First-principles data

## gaseous MnS2, name: manganese disulfide
binary-encounter-Bethe (BEB) theory on G0W0 levels//ωB97X-D3(BJ) results
remark: not checked against measurements; spin-contaminated
electron-impact total ionization cross section (TICS) at 10 eV: 0.0773 Å²
electron-impact total ionization cross section (TICS) at 12 eV: 1.05 Å²
electron-impact total ionization cross section (TICS) at 15 eV: 3.07 Å²
electron-impact total ionization cross section (TICS) at 20 eV: 5.76 Å²
electron-impact total ionization cross section (TICS) at 30 eV: 9.10 Å²
electron-impact total ionization cross section (TICS) at 50 eV: 11.3 Å²

## gaseous PCl2(NHtBu), name: (tert-butylamino)dichlorophosphine
binary-encounter-Bethe (BEB) theory on G0W0 levels//ωB97X-D3(BJ) results
remark: not checked against measurements
electron-impact total ionization cross section (TICS) at 10 eV: 0.0557 Å²
electron-impact total ionization cross section (TICS) at 12 eV: 0.732 Å²
electron-impact total ionization cross section (TICS) at 15 eV: 3.28 Å²
electron-impact total ionization cross section (TICS) at 20 eV: 8.83 Å²
electron-impact total ionization cross section (TICS) at 30 eV: 16.7 Å²
electron-impact total ionization cross section (TICS) at 50 eV: 23.0 Å²

## gaseous GeH(OMe)2, name: hydridodimethoxogermanium
binary-encounter-Bethe (BEB) theory on G0W0 levels//ωB97X-D3(BJ) results
remark: not checked against measurements
electron-impact total ionization cross section (TICS) at 10 eV: 0.156 Å²
electron-impact total ionization cross section (TICS) at 12 eV: 0.584 Å²
electron-impact total ionization cross section (TICS) at 15 eV: 1.81 Å²
electron-impact total ionization cross section (TICS) at 20 eV: 4.65 Å²
electron-impact total ionization cross section (TICS) at 30 eV: 8.90 Å²
electron-impact total ionization cross section (TICS) at 50 eV: 12.5 Å²

## gaseous Hf(OMe)4(thf), name: tetramethoxo(tetrahydrofuran)hafnium
binary-encounter-Bethe (BEB) theory on G0W0 levels//ωB97X-D3(BJ) results
remark: not checked against measurements
electron-impact total ionization cross section (TICS) at 10 eV: 0.128 Å²
electron-impact total ionization cross section (TICS) at 12 eV: 1.58 Å²
electron-impact total ionization cross section (TICS) at 15 eV: 4.85 Å²
electron-impact total ionization cross section (TICS) at 20 eV: 12.8 Å²
electron-impact total ionization cross section (TICS) at 30 eV: 24.6 Å²
electron-impact total ionization cross section (TICS) at 50 eV: 34.8 Å²

## gaseous Se(OMe), name: methoxoselenium
binary-encounter-Bethe (BEB) theory on G0W0 levels//ωB97X-D3(BJ) results
remark: not checked against measurements
electron-impact total ionization cross section (TICS) at 10 eV: 0.222 Å²
electron-impact total ionization cross section (TICS) at 12 eV: 0.804 Å²
electron-impact total ionization cross section (TICS) at 15 eV: 1.86 Å²
electron-impact total ionization cross section (TICS) at 20 eV: 3.75 Å²
electron-impact total ionization cross section (TICS) at 30 eV: 6.47 Å²
electron-impact total ionization cross section (TICS) at 50 eV: 8.61 Å²

## gaseous IrO2H2, name: dihydridodioxoiridium
binary-encounter-Bethe (BEB) theory on G0W0 levels//ωB97X-D3(BJ) results
remark: not checked against measurements
electron-impact total ionization cross section (TICS) at 10 eV: 0.0247 Å²
electron-impact total ionization cross section (TICS) at 12 eV: 0.173 Å²
electron-impact total ionization cross section (TICS) at 15 eV: 0.857 Å²
electron-impact total ionization cross section (TICS) at 20 eV: 2.82 Å²
electron-impact total ionization cross section (TICS) at 30 eV: 5.69 Å²
electron-impact total ionization cross section (TICS) at 50 eV: 8.27 Å²

## gaseous ZnMe(StBu), name: (tert-butanethiolato)(methyl)zinc
binary-encounter-Bethe (BEB) theory on G0W0 levels//ωB97X-D3(BJ) results
remark: not checked against measurements
electron-impact total ionization cross section (TICS) at 10 eV: 0.389 Å²
electron-impact total ionization cross section (TICS) at 12 eV: 1.34 Å²
electron-impact total ionization cross section (TICS) at 15 eV: 3.75 Å²
electron-impact total ionization cross section (TICS) at 20 eV: 8.66 Å²
electron-impact total ionization cross section (TICS) at 30 eV: 15.6 Å²
electron-impact total ionization cross section (TICS) at 50 eV: 21.0 Å²

## gaseous GeEtCl, name: chloro(ethyl)germanium
binary-encounter-Bethe (BEB) theory on G0W0 levels//ωB97X-D3(BJ) results
remark: not checked against measurements
electron-impact total ionization cross section (TICS) at 10 eV: 0.217 Å²
electron-impact total ionization cross section (TICS) at 12 eV: 0.758 Å²
electron-impact total ionization cross section (TICS) at 15 eV: 2.54 Å²
electron-impact total ionization cross section (TICS) at 20 eV: 5.81 Å²
electron-impact total ionization cross section (TICS) at 30 eV: 10.1 Å²
electron-impact total ionization cross section (TICS) at 50 eV: 13.1 Å²

## gaseous Zn(NH2)2, name: diamidozinc
binary-encounter-Bethe (BEB) theory on G0W0 levels//ωB97X-D3(BJ) results
remark: not checked against measurements
electron-impact total ionization cross section (TICS) at 10 eV: 0.154 Å²
electron-impact total ionization cross section (TICS) at 12 eV: 0.648 Å²
electron-impact total ionization cross section (TICS) at 15 eV: 1.54 Å²
electron-impact total ionization cross section (TICS) at 20 eV: 3.14 Å²
electron-impact total ionization cross section (TICS) at 30 eV: 5.50 Å²
electron-impact total ionization cross section (TICS) at 50 eV: 7.72 Å²

## gaseous ZnEt(SiMe3), name: ethyl(trimethylsilyl)zinc
binary-encounter-Bethe (BEB) theory on G0W0 levels//ωB97X-D3(BJ) results
remark: not checked against measurements
electron-impact total ionization cross section (TICS) at 10 eV: 0.433 Å²
electron-impact total ionization cross section (TICS) at 12 eV: 1.37 Å²
electron-impact total ionization cross section (TICS) at 15 eV: 3.90 Å²
electron-impact total ionization cross section (TICS) at 20 eV: 9.23 Å²
electron-impact total ionization cross section (TICS) at 30 eV: 16.5 Å²
electron-impact total ionization cross section (TICS) at 50 eV: 22.0 Å²

## gaseous Ge(SH)2, name: bis(sulfanyl)germanium
binary-encounter-Bethe (BEB) theory on G0W0 levels//ωB97X-D3(BJ) results
remark: not checked against measurements
electron-impact total ionization cross section (TICS) at 10 eV: 0.200 Å²
electron-impact total ionization cross section (TICS) at 12 eV: 1.30 Å²
electron-impact total ionization cross section (TICS) at 15 eV: 3.42 Å²
electron-impact total ionization cross section (TICS) at 20 eV: 6.63 Å²
electron-impact total ionization cross section (TICS) at 30 eV: 10.4 Å²
electron-impact total ionization cross section (TICS) at 50 eV: 12.6 Å²

## gaseous AlPhCl, name: chloro(phenyl)aluminium
binary-encounter-Bethe (BEB) theory on G0W0 levels//ωB97X-D3(BJ) results
remark: not checked against measurements
electron-impact total ionization cross section (TICS) at 10 eV: 0.482 Å²
electron-impact total ionization cross section (TICS) at 12 eV: 1.57 Å²
electron-impact total ionization cross section (TICS) at 15 eV: 4.28 Å²
electron-impact total ionization cross section (TICS) at 20 eV: 9.04 Å²
electron-impact total ionization cross section (TICS) at 30 eV: 15.5 Å²
electron-impact total ionization cross section (TICS) at 50 eV: 20.2 Å²

## gaseous MoHF, name: fluorohydridomolybdenum
binary-encounter-Bethe (BEB) theory on G0W0 levels//ωB97X-D3(BJ) results
remark: not checked against measurements
electron-impact total ionization cross section (TICS) at 10 eV: 0.223 Å²
electron-impact total ionization cross section (TICS) at 12 eV: 0.812 Å²
electron-impact total ionization cross section (TICS) at 15 eV: 1.87 Å²
electron-impact total ionization cross section (TICS) at 20 eV: 3.59 Å²
electron-impact total ionization cross section (TICS) at 30 eV: 5.64 Å²
electron-impact total ionization cross section (TICS) at 50 eV: 7.17 Å²